Computed values

HSE06-D3(BJ)//r2SCAN+rVV10 gives the etch step CHF3(g) → CHF2 (on 1 Al and 1 O) + F (on 1 Al) (CHF3 breaking its C-F bond) on clean alpha-Al$_{2}$O$_{3}$ (1$\bar{1}$02) (1.22 nm² cell) (remark: not checked against measurements) an adsorption energy E$_{ads}$ before reaction (negative = exothermic) of -0.65 eV and a relative energy of the product (separated reactants = 0) of -1.65 eV.
HSE06-D3(BJ)//r2SCAN+rVV10 gives the etch step HF(g) → F (on 1 In) + H (on 1 P) (HF splitting its H-F bond, starting over In and P) on clean InP(110) (1.47 nm² cell) (remark: not checked against measurements) an adsorption energy E$_{ads}$ before reaction (negative = exothermic) of -0.60 eV, a relative energy of the product (separated reactants = 0) of -0.63 eV and a lowest-energy-product ΔE for the same dissociation, from separated reactants, bonding may differ from the equation of -0.82 eV.
r2SCAN+rVV10 gives the etch step (*O)3SiF + FNO(g) → (*O)2SiF2 + *ONO (FNO breaking the Si-O back bond) on a-SiO$_{2}$ with F at an areal density of 4.1 × 10¹⁴ cm⁻² (at the Si that starts bonded to F at 1.56, O at 1.61, O at 1.62 and O at 1.64 Å, whose 1.64 Å bond breaks, 1.45 nm² cell) (remark: not checked against measurements; one patch of a glass that a learned potential made; one site of one small amorphous model; the surface is metastable, as it has a lower form) an adsorption energy E$_{ads}$ before reaction (negative = exothermic) of -0.45 eV and a relative energy of the product (separated reactants = 0) of -1.29 eV.
r2SCAN+rVV10 predicts that the reaction GaMe3 → GaMe2* + Me* (dissociative adsorption) on bare monoclinic-phase HfO$_{2}$($\bar{1}$11) (1.31 nm² cell) (remark: not checked against measurements) has an adsorption energy E$_{ads}$ of the reactant (negative = exothermic) of -1.63 eV and a final-state energy referenced to the separated reactants of -1.28 eV.
HSE06-D3(BJ)//r2SCAN+rVV10 predicts that the reaction GeH4(g) + H* → GeH3* + H2(g) (exchange with a surface group; the molecule's H atom bonds to the surface group's H atom, and the rest of the molecule stays on the surface) at a surface N adatom on N-adatom 2×2 surface of InN(0001), covered with H (1.30 nm² cell) (remark: not checked against measurements) has an E$_{ads}$ before reaction (negative = bound) of -0.43 eV, an energy of the separated products relative to the separated reactants of -0.04 eV, an energy change from separated reactants to products still adsorbed on the surface of -0.15 eV and a product desorption energy of 0.12 eV.
RPBE//r2SCAN+rVV10 gives the reaction AsCl3(g) → AsCl2* + Cl* (dissociative adsorption) at neighbouring atoms of two dimers in one row (bare Si and bare Si) on Si(001)-(2×1) with all other surface sites capped by H (2.36 nm² cell) (remark: not checked against measurements) an E$_{ads}$ before reaction (negative = bound) of -0.18 eV and a product energy referenced to the separated reactants of -2.37 eV.
RPBE//r2SCAN+rVV10 predicts that the etch step CHF3(g) → CF2 (near the surface, with no covalent bond to it) + F (on 1 Ti) + H (on 1 O), with the surface's Ti-O parted (CHF3 breaking its C-F bond) on bare anatase TiO2(001) (1.28 nm² cell) (remark: not checked against measurements; the surface is metastable, as it has a lower form) has an E$_{ads}$ before reaction (negative = bound) of 0.09 eV and an energy of reaction, separated reactants to product of 0.43 eV.
r2SCAN+rVV10 predicts that the ligand transfer F* + AlCl(CH3)2 → CH3* + AlFCl(CH3), which hands CH3 to a top Ga atom (originally bonded to 3 F and 2 O; already with 2 CH3 in place of as many F; already 2.8 Å from its original site) on fluorinated (010)-oriented beta-phase Ga$_{2}$O$_{3}$, fluorine areal density 11.6×10¹⁴ cm⁻² (1.37 nm² cell) (remark: not checked against measurements; the surface is metastable, as it has a lower form) has an E$_{ads}$ before reaction (negative = bound) of -1.99 eV.